crystal & space group & theory & linear dichroism of the F K edge [Mb] & depth of the F K edge's first peak under the conduction band by the Bethe-Salpeter equation [eV] \\
\hline
NF3 & R3c & BSE on r²SCAN & 2.98 & 8.7 \\